Simulation summary

ScOsGe in P-62m, As substituting for Ge (next to 6 Os and 3 Sc), 1 in 9 by r²SCAN -> substitutional energy 0.13 eV
W₄AlIn₃O₁₆ (tungsten aluminum indium oxide) in P1̄, no. 2 by CHGNet 0.3.0 (machine-learned potential) -> atomic volume 12.2 Å³ per atom
AuGaSe₂ (gold gallium selenide) in P4₂/m, no. 84, (101) surface plane, t_film = 4.4 Å by HSE -> electron affinity 3.14 eV
CZGeS in Fmm2, no. 42 by r²SCAN -> a-axis length 7.467 angstrom, b 7.468 angstrom, lattice parameter c 10.62 angstrom, volumetric mass density 4.411 g/cm^3, nearest-neighbor distance averaged over all atoms 2.273 angstrom, mean separation ⟨d⟩ between germanium and its 4 closest neighbors 2.255 angstrom; vs experiment: Cu2ZnGeS4 (tetragonal): density 4.3561 g/cm³ (calculated from X-ray cell)
wurtzite magnesium selenide in P6₃mc, no. 186, Ga substitutional on Mg, 1/24 substitution by r2SCAN+D3(BJ) -> computed largest Eg near the Fermi energy 2.219 eV, computed HOMO-LUMO gap 0.259 eV; vs experiment: undoped MgSe (zincblende, F-43m): band gap 4.0 eV
intermetallic RuFeIr₄ in Pmmm, no. 47 by HSE -> mean density of states in a window of roughly ±0.4 eV centred on EF 0.697 states/eV per atom, electron spin polarization in an energy window around EF -6.03 %, maximum spin magnetic moment on a single atom 3.491 μB
V₂AgO₆ (vanadium silver oxide) in P1̄, no. 2, (100) surface plane, t_film = 3.5 Å by HSE -> electron affinity 5.96 eV
intermetallic VCo₂Ga₃ in P4/mmm, no. 123 by r²SCAN -> bulk modulus 185 GPa
Sr₂Pd₃InGe₄ (strontium palladium indium germanide) in P4̄m2, no. 115, neutral O interstitial, 30-atom simulation cell by r²SCAN -> largest displacement magnitude among host-lattice atoms 0.256 angstrom
Pb₃Sn₃S₄Se₂ in P1̄, no. 2, Ga substitutional on Sn (next to 3 S and 3 Se), 1/9 substitution by GGA-PBEsol -> substitutional energy 0.48 eV
Nb9NiPt17 in Imm2 by OFR2 -> mean density of states in a window of roughly ±0.4 eV centred on EF 0.577 states/eV per atom
ordered ReS₀.₅Se₁.₅ in P1̄, no. 2, P substitutional on Se (site 2 of 3), 1/18 substitution by HSE06+D3(BJ) (remark: doubtful: it includes the strain energy of another functional's geometry) -> substitutional energy 1.31 eV